Calculated properties

monoclinic HfO2 [P21/c], Re on Hf's site, net spin 1 μB at charge +2 and 2 μB at charge +1 by HSE06 (remark: the host also self-traps holes; from an extrapolated curve; such barriers missed their lab check, and real ones can be far lower) => classical hole capture barrier at charge +1 from the configuration coordinate diagram 0.25 eV
β-silicon nitride, P_Si–Hᵢ, spin state with total moment 1 μB for defect charge +1 and 0 μB for defect charge 0 by DD-r2SCAN (remark: it has rearranged away from the named sites; one charge is never the lowest (negative U); such barriers missed their lab check, and real ones can be far lower) => classical hole capture barrier at charge 0 from the configuration coordinate diagram 0.19 eV, ΔEb for h⁺ capture (Marcus), initial charge state 0 0.06 eV